First-principles data

[r2SCAN meta-GGA] monoclinic Sb₂Zn (P2₁/c, #14), (001) face, 8.6 Å thin film: γ_surf = 0.5 J/m²
[rSCAN] orthorhombic AsCa₂CdSb (Cmc2₁, #36), (100) face, 8.8 Å thin film (remark: doubtful: it includes the strain energy of another functional's geometry): γ_surf = 0.8 J/m²
[DFT (PBEsol)] rhombohedral B₂Ga₃NP₄ (R3m, #160), (11-20) face, 3.4 Å thin film: γ_surf = 0.6 J/m²
[DFT (PBEsol)] tetragonal As₂BaIrRu (I-4m2, #119), (100) face, 8.2 Å thin film: γ_surf = 1.3 J/m²
[r2SCAN meta-GGA] rhombohedral Fe₃Sb₂Ti₂ (R3m, #160), (11-20) face, 8.3 Å thin film: γ_surf = 2.0 J/m²
[optB88-vdW] Ca2SnO4 (Pbam), (100) surface, 11.5 Å film (remark: doubtful: it includes the strain energy of another functional's geometry): γ_surf = 1.9 J/m²
[HSE12s] orthorhombic AgScSe₂ (P2₁2₁2₁, #19), (001) face, 6.5 Å thin film (remark: doubtful: it includes the strain energy of another functional's geometry): γ_surf = 0.4 J/m²
[r2SCAN meta-GGA] hexagonal AsLa₂Ni₂P (P-6m2, #187), (11-20) face, 4.1 Å thin film: γ_surf = 1.3 J/m²
[N12] CCuNb₂ MAX phase, (11-20) face, 6.2 Å thin film (remark: doubtful: it includes the strain energy of another functional's geometry): γ_surf = 2.5 J/m²
[DFT (PBEsol)] monoclinic Ag₂CuIn₄ (C2/m, #12), (110) face, 4.1 Å thin film: γ_surf = 0.8 J/m²
[DFT (PBEsol)] orthorhombic GeO₈Sn₃ (Immm, #71), (001) face, 10.0 Å thin film: γ_surf = 1.1 J/m²
[HSEsol] tetragonal AlRu₄Ta₂Ti (P4/mmm, #123), (110) face, 10.9 Å thin film (remark: doubtful: it includes the strain energy of another functional's geometry): γ_surf = 2.7 J/m²
[DFT (PBEsol)] monoclinic AgBiSn₂ (P2₁/m, #11), (100) face, 7.9 Å thin film: γ_surf = 0.5 J/m²
[r2SCAN+SOC] tetragonal LaRh₄Sc₅ (P4/mmm, #123), (110) face, 9.1 Å thin film (remark: doubtful: it includes the strain energy of another functional's geometry): γ_surf = 1.4 J/m²
[HSE06 hybrid DFT] orthorhombic AlTi₃Zn (Cmcm, #63), (010) face, 10.3 Å thin film (remark: doubtful: it includes the strain energy of another functional's geometry): γ_surf = 2.6 J/m²
[EAM (force field)] tetragonal Ag₂Cu₃ (P4/nmm, #129), (110) face, 8.1 Å thin film: γ_surf = 1.1 J/m²
[DFT (PBEsol)] In2Cu2Sn (C2/c), (001) surface, 8.6 Å film: γ_surf = 1.0 J/m²
[r2SCAN meta-GGA] orthorhombic NbO₈TiW₂ (Cmm2, #35), (010) face, 10.3 Å thin film: γ_surf = 1.4 J/m²
[HSE06 hybrid DFT] monoclinic C₆NbZr₅ (C2/m, #12), (010) face, 9.8 Å thin film (remark: doubtful: it includes the strain energy of another functional's geometry): γ_surf = 3.4 J/m²
[SOGGA] rhombohedral nickel(II) stannate (NiSnO₃) (R-3, #148), (10-11) face, 8.6 Å thin film (remark: doubtful: it includes the strain energy of another functional's geometry): γ_surf = 1.4 J/m²
[DFT (PBEsol)] orthorhombic MnPRh (Pnma, #62), (010) face, 5.4 Å thin film: γ_surf = 2.0 J/m²
[r2SCAN+SOC] rhombohedral BaGe₂Pd (R-3m, #166), (11-20) face, 12.8 Å thin film (remark: doubtful: it includes the strain energy of another functional's geometry): γ_surf = 0.7 J/m²
[DFT-LDA] monoclinic Al₇Ca₃Cu₂ (C2/m, #12), (100) face, 4.5 Å thin film (remark: doubtful: it includes the strain energy of another functional's geometry): γ_surf = 1.2 J/m²
[PET-OMat-S (machine-learned potential)] orthorhombic C₄MoW₃ (Imm2, #44), (100) face, 5.8 Å thin film: γ_surf = 3.6 J/m²
[DFT (PBEsol)] rhombohedral Au₂Pd (R-3m, #166), (11-20) face, 8.5 Å thin film: γ_surf = 1.5 J/m²
[HSE06 hybrid DFT] VNiGa (P-6m2), (11-20) surface, 4.1 Å film (remark: doubtful: it includes the strain energy of another functional's geometry): γ_surf = 1.9 J/m²
[r2SCAN+SOC] monoclinic Al₈CuRh₂ (C2/m, #12), (010) face, 13.6 Å thin film: γ_surf = 1.1 J/m²
[r2SCAN meta-GGA] rhombohedral La₂O₆PtZn (R-3, #148), (11-20) face, 8.5 Å thin film: γ_surf = 1.3 J/m²
[HSE06 hybrid DFT] rhombohedral Al₂CuNi₂ (R3m, #160), (11-20) face, 8.0 Å thin film (remark: doubtful: it includes the strain energy of another functional's geometry): γ_surf = 1.6 J/m²
[r2SCAN meta-GGA] tetragonal AuCu (I4₁/amd, #141), (101) face, 10.3 Å thin film: γ_surf = 1.5 J/m²
[PET-OMat-S (machine-learned potential)] monoclinic AuCrPd₃ (C2/c, #15), (001) face, 9.0 Å thin film (remark: not the ground state): γ_surf = 1.3 J/m²
[DFT (PBEsol)] fluorite-type platinum dialuminide, (311) face, 7.1 Å thin film: γ_surf = 1.9 J/m²